Computed values

At the LC-ωPBE-D3(BJ)/SMD//B3LYP-D4 level, the aqueous cleavage of the Mo-O bond of MoO2(OH)-OMoO2OH (a cluster model of MoO3) by Cl⁻ (3 further explicit waters, etchant at 1 mol/L, a path on which the metal first binds the new group) (remark: this method missed its lab check; the vibrations don't confirm a saddle; includes the metal's uptake of water; the metal may hold too few waters; forms with a further bridge, which can be much lower, were left out) shows a Gibbs energy of the second transition state relative to the separated reactants (Mo-O breaks, 25 °C) of 22.1 kJ/mol.